Calculated properties

| formula | symmetry | system | functional | remark | result |
|---|---|---|---|---|---|
| clean Mo(110) | - | band of the C-C stretch of CH bonded to two C and Mo (mixed with the bend of CH bonded to two C and two Mo; the 3rd highest in wavenumber of 3 such; one mode per cell) at the reacting site after the step C5H5* → C5H4* + H* (earlier: Cp is adsorbed alone), cell area 1.1 nm² | r2SCAN+rVV10 | the product may have lower forms | average bond length for the stretching mode 1.433 Å; longitudinal interatomic force constant (Cartesian IFC) of the bond 25.7 eV/Å²; participation of the named motion in the band 37 % |
| near-interface N dangling bond back-bonded to three Ga atoms in HfO2/GaN(0001) | - | depth 1.3 Å in the GaN, N-polar (000-1) face against HfO2, interface 2 | DFT (r2SCAN) | one site in one model; shallow levels aren't counted | stable defect charge at EF − EV = 0, with EV that of GaN 0.00 e |
| monoclinic HfO2(-111) hydroxylated to 2.3 bridged and 2.3 terminal OH groups/nm² | - | Ta atom (in C8H20N2OTa; bonded to 2 N and O, and to 2 O of the surface) of the adsorbed product of the step O-Ta(NtBu)(NEt2)2* + H2O → O-Ta(NtBu)(NEt2)(OH)* + HNEt2 (earlier: Ta(NtBu)(NEt2)3 binds at O-H and loses NEt2 as HNEt2), coverage 0.76 × 10¹⁴ cm⁻² | HSE06 ΔSCF on r2SCAN+rVV10 geometries | not checked against measurements; the product may have lower forms; less sure for a transition metal in a compound | core-level Ta 4f7/2 binding-energy shift (relative to Ta bonded to 4 N in gaseous Ta(NtBu)(NEt2)3) 1.51 eV |
| chlorine-passivated germanium (001) surface with 2×1 periodicity | - | reaction SiH2(g) + Cl* → SiH2Cl* (insertion in a surface bond) at a surface Sn atom next to Ge, 2.56 nm² surface cell | ωB97M-V//r2SCAN+rVV10 with a CCSD(T) cluster correction | not checked against measurements; a lower path may exist | activation barrier from the adsorbed state 0.16 eV; backward reaction barrier 1.77 eV |
| V2AlC | P63/mmc | V_Al–B complex, B coordination: 6 V + 6 Al, vacancy E_f included, B ref.: B2H6 with H2 evolved, Al ref.: pure element | DFT (r2SCAN) | not checked against measurements | heat of solution without zero-point correction 2.36 eV; E_sol (with ZPE) 1.95 eV |
| gas-phase reaction BHBr2 + H2 → BH2Br + HBr | - | - | CCSD(T)//ωB97X-D3(BJ) | - | heat of reaction ΔH at 298 K 65.3 kJ mol⁻¹ |
| a-La2O3/a-HfO2 interface with a nearby oxygen vacancy | - | a-HfO2 side, 3.2 Å from interface 2, site with 3 Hf nearest neighbors | DFT (r2SCAN) | one site in one model; not converged with the cell's size; a lower structure may be missing; the same calculation in HSE06 missed its lab check | U_eff = E(q+1) + E(q−1) − 2E(q) at q = +1 0.15 eV |
| gaseous WOCl4(PMe3) | - | name: tetrachlorooxo(trimethylphosphine)tungsten | binary-encounter-Bethe (BEB) theory on G0W0 levels//ωB97X-D3(BJ) | not checked against measurements | peak total electron-impact ionisation cross-section 33.5 Å²; electron energy at the ionization cross section maximum 70 eV |